First-principles data

## Mg5Ga5Al2 (C2/m)
r²SCAN results
calculated energy band gap: 0.00 eV

## double perovskite Ba2ScOsO6
HSE results
calculated energy band gap: 1.70 eV

## TiVMo2O6 (R3)
HSE results
calculated energy band gap: 1.82 eV

## SrTaO2N (C2221)
r²SCAN results
calculated energy band gap: 1.44 eV
lab value: SrTaO2N (perovskite, I4/mcm): optical gap 2.1 eV (powder, from absorption onset wavelength, diffuse reflectance)

## Rb3Cu2HgCl9 (P-3m1)
r²SCAN+rVV10 results
calculated energy band gap: 0.00 eV

## LaLuS3 (Cmcm)
HSE results
calculated energy band gap: 1.54 eV

## Y2Ru3Pt (R-3m)
HSE results
calculated energy band gap: 0.00 eV

## Pr2SiO4Te (P2_1/c)
HSE results
remark: 4f levels left out
calculated energy band gap: 2.52 eV

## C8H10BaN2O7 (C2/c)
HSE results
calculated energy band gap: 5.40 eV

## TlAlMo2O8 (P-3m1)
HSE results
calculated energy band gap: 5.25 eV

## Y2BeAlBO7 (P21)
HSE results
calculated energy band gap: 6.85 eV

## Pd7SnBi2P2 (I4/mmm)
HSE results
calculated energy band gap: 0.00 eV

## C2H7N7O (P2_1/c)
HSE results
calculated energy band gap: 5.45 eV

## C15H15N3O5Zn (P-1)
HSE results
calculated energy band gap: 4.00 eV

## NaCl-type TmS
r²SCAN results
remark: 4f levels left out
calculated energy band gap: 0.00 eV

## InCrTe2 (R3m)
HSE results
calculated energy band gap: 0.00 eV

## LiCuPtO4 (Imma)
HSE results
calculated energy band gap: 1.92 eV

## Sc2ZrMoO8 (Cmmm)
HSE results
calculated energy band gap: 2.92 eV

## Pd8Se (I4/mmm)
r²SCAN results
calculated energy band gap: 0.00 eV

## Ca4PtBiO (I4mm)
r²SCAN+rVV10 results
calculated energy band gap: 0.00 eV

## Ir4Zn2SnGe (P4/mmm)
HSE results
calculated energy band gap: 0.00 eV

## Sc6SbP2Se3 (C2/m)
r²SCAN results
calculated energy band gap: 0.00 eV

## MgTi2O4 (P1)
HSE results
calculated energy band gap: 1.46 eV

## Hg2Sb3Br (C2/c)
HSE results
calculated energy band gap: 1.23 eV

## CaGaTeO5 (C2/c)
HSE results
calculated energy band gap: 0.00 eV

## Ra2CrNpO6 (Fm-3m)
r²SCAN+U results
calculated energy band gap: 1.34 eV

## Ni2PdPtSi2 (P4mm)
HSE results
calculated energy band gap: 0.00 eV

## SrY2Se4 (Cmcm)
HSE results
calculated energy band gap: 1.77 eV

## CsPuSnTe3 (P2_1/m)
HSE results
calculated energy band gap: 1.31 eV

## C11H11CdNO5 (P-1)
HSE results
calculated energy band gap: 4.44 eV

## Li2SrIrF8 (P-1)
HSE results
calculated energy band gap: 2.50 eV

## In3SbS6 (P2_1/m)
HSE results
calculated energy band gap: 2.28 eV